substitutional Zn on an Hf site near the amorphous HfO2/amorphous InGa3Zn2O8 interface, 1.0 Å deep in the a-HfO2 layer measured from interface 1, bonded to 5 O
functional: r2SCAN meta-GGA
remark: one site in one model; the glass itself may hold the carrier; involves a charge at which the stack's own anions bond to each other; not converged with the cell's size; the same calculation in HSE06 missed its lab check
Et − Ev (0/-2), a-InGa3Zn2O8: 1.05 eV

O_i point defect near the interface of a-Al2O3 on a-InGa3Zn2O8, located 0.2 Å from interface 1 within a-Al2O3, at q = +1 bonded to 1 Ga + 1 O, at q = -2 bonded to 2 Ga + 1 Zn
functional: r2SCAN meta-GGA
remark: one site in one model; its depth differs with its charge; the same calculation in HSE06 missed its lab check
Et − Ev (0/-2), a-InGa3Zn2O8: 1.21 eV